Simulation summary

Q: What does r2SCAN give for AlNi5Sc12 (Immm)?
A: The ⟨V_Bader⟩(Sc) is 15.0 Å3, the ⟨V_Bader⟩(Ni) is 26.1 Å3 and the ⟨V_Bader⟩(Al) is 38.8 Å3.

Q: What does r2SCAN give for Hf2MoSn (P4/mmm)?
A: The Mo quadrupolar coupling magnitude is 5.40 MHz, the highest pure quadrupole resonance frequency of molybdenum is 1.62 MHz, the V_zz(Sn) is -2.41 ×10²¹ V/m² and the asymmetry parameter of the electric field gradient at Sn is 0.00.